Zn3Au9Sr2 (C222, no. 21); r²SCAN; strontium 4d density of states at the Fermi energy per eV per strontium atom 0.37; gold 5d density of states at the Fermi energy per eV per gold atom 0.052; zinc 3d density of states at the Fermi energy per eV per zinc atom 0.006